r2SCAN+rVV10 gives a slab model of the tetragonal HfO2 (101) surface (P42/nmc, free-standing, 5 cation layers) (orientation referred to a 3.6 Å × 3.6 Å × 5.2 Å cell, in-plane strain εxx = εyy = -3%, uncovered faces) (remark: not checked against measurements) an in-plane stress along the cell's 6.92 Å edge (of the equally strained bulk crystal, positive if tensile) of 0.11 GPa, an in-plane stress perpendicular to the cell's 6.92 Å edge (of the equally strained bulk crystal, positive if tensile) of 6.47 GPa, an in-plane shear stress magnitude along the cell's 6.92 Å edge (of the equally strained bulk crystal) of 0.01 GPa, a surface stress along the cell's 6.92 Å edge (positive if tensile) of -0.89 N/m, a surface stress perpendicular to the cell's 6.92 Å edge (positive if tensile) of -4.16 N/m and a magnitude of the shear surface stress along the cell's 6.92 Å edge of 0.02 N/m.